InAs (indium arsenide) (F-43m), CTB on (111), a rotation twin, under 3% tensile strain along the plane's normal, counting the work against that constant stress, repeated every 36 Å
functional: HSE06 on r²SCAN geometries
remark: not checked against measurements; a shift away from the gap comes only from the repetition
theoretical BGN: -0.006 eV
valence band edge shift with respect to the perfect crystal: 0.003 eV
ΔEc relative to the perfect crystal (positive = higher in energy): 0.008 eV